| Compound | Space group | Functional | Result |
|---|---|---|---|
| Ag2BeSnSe4 | I-4 | r²SCAN+rVV10 | rms displacement of Ag along c at 298 K 0.188 angstrom; u_rms,⊥c(Ag, 298 K) 0.181 angstrom; rms displacement of Be along c at 298 K 0.128 angstrom; u_rms,⊥c(Be, 298 K) 0.125 angstrom; rms displacement of Sn along c at 298 K 0.115 angstrom; u_rms,⊥c(Sn, 298 K) 0.113 angstrom |
| Egyptian blue (CaCuSi4O10) | - | r2SCAN | rms displacement of Ca along c at 298 K 0.090 angstrom; u_rms,⊥c(Ca, 298 K) 0.089 angstrom; rms displacement of Cu along c at 298 K 0.096 angstrom; u_rms,⊥c(Cu, 298 K) 0.067 angstrom; rms displacement of Si along c at 298 K 0.082 angstrom; u_rms,⊥c(Si, 298 K) 0.071 angstrom |
| GeNb2O6 | Cc, no. 9 | r2SCAN | rms displacement u_rms of O along [100] at T = 298 K 0.084 angstrom; r.m.s. amplitude of vibration of oxygen parallel to the b axis at 298 K 0.088 angstrom; rms displacement of O along c at 298 K 0.083 angstrom |
| Mg2NiF6 | P42/mnm | r²SCAN+U | rms displacement of Mg along c at 298 K 0.071 angstrom; u_rms,⊥c(Mg, 298 K) 0.079 angstrom; rms displacement of Ni along c at 298 K 0.067 angstrom; u_rms,⊥c(Ni, 298 K) 0.073 angstrom; rms displacement of F along c at 298 K 0.083 angstrom; u_rms,⊥c(F, 298 K) 0.097 angstrom |
| CaLaGa3S7 | P21 | r2SCAN | rms displacement u_rms of Ga along [100] at T = 298 K 0.097 angstrom; r.m.s. amplitude of vibration of gallium parallel to the b axis at 298 K 0.103 angstrom; rms displacement of Ga along c at 298 K 0.100 angstrom; rms displacement u_rms of S along [100] at T = 298 K 0.108 angstrom; r.m.s. amplitude of vibration of sulfur parallel to the b axis at 298 K 0.122 angstrom; rms displacement of S along c at 298 K 0.126 angstrom |
| Ba2CrTaO6 | P63/mmc | r²SCAN+U | rms displacement of Ba along c at 298 K 0.077 angstrom; u_rms,⊥c(Ba, 298 K) 0.073 angstrom; rms displacement of Cr along c at 298 K 0.054 angstrom; u_rms,⊥c(Cr, 298 K) 0.057 angstrom; rms displacement of Ta along c at 298 K 0.050 angstrom; u_rms,⊥c(Ta, 298 K) 0.051 angstrom |
| Sr2CaSe3 | P-3m1 | r²SCAN+rVV10 | rms displacement of Sr along c at 298 K 0.096 angstrom; u_rms,⊥c(Sr, 298 K) 0.095 angstrom; rms displacement of Ca along c at 298 K 0.098 angstrom; u_rms,⊥c(Ca, 298 K) 0.101 angstrom; rms displacement of Se along c at 298 K 0.094 angstrom; u_rms,⊥c(Se, 298 K) 0.094 angstrom |
| MgAs4 | P4_12_12, no. 92 | r2SCAN | rms displacement of Mg along c at 298 K 0.107 angstrom; u_rms,⊥c(Mg, 298 K) 0.130 angstrom; rms displacement of As along c at 298 K 0.094 angstrom; u_rms,⊥c(As, 298 K) 0.096 angstrom |
| PtCaGeO6 | P-31c, no. 163 | r2SCAN | rms displacement of Ca along c at 298 K 0.073 angstrom; u_rms,⊥c(Ca, 298 K) 0.087 angstrom; rms displacement of Pt along c at 298 K 0.070 angstrom; u_rms,⊥c(Pt, 298 K) 0.054 angstrom; rms displacement of Ge along c at 298 K 0.083 angstrom; u_rms,⊥c(Ge, 298 K) 0.062 angstrom |
| BiGdO4 | P2_1/c, no. 14 | r2SCAN | rms displacement u_rms of O along [100] at T = 298 K 0.091 angstrom; r.m.s. amplitude of vibration of oxygen parallel to the b axis at 298 K 0.086 angstrom; rms displacement of O along c at 298 K 0.086 angstrom |
| Cu2SiSeS2 | Imm2, no. 44 | r2SCAN | rms displacement u_rms of Se along [100] at T = 298 K 0.084 angstrom; r.m.s. amplitude of vibration of selenium parallel to the b axis at 298 K 0.095 angstrom; rms displacement of Se along c at 298 K 0.082 angstrom; rms displacement u_rms of S along [100] at T = 298 K 0.097 angstrom; r.m.s. amplitude of vibration of sulfur parallel to the b axis at 298 K 0.087 angstrom; rms displacement of S along c at 298 K 0.094 angstrom |
| V2TiC2 | Immm, no. 71 | r2SCAN | rms displacement u_rms of Ti along [100] at T = 298 K 0.051 angstrom; r.m.s. amplitude of vibration of titanium parallel to the b axis at 298 K 0.083 angstrom; rms displacement of Ti along c at 298 K 0.050 angstrom; rms displacement u_rms of V along [100] at T = 298 K 0.050 angstrom; r.m.s. amplitude of vibration of vanadium parallel to the b axis at 298 K 0.048 angstrom; rms displacement of V along c at 298 K 0.055 angstrom |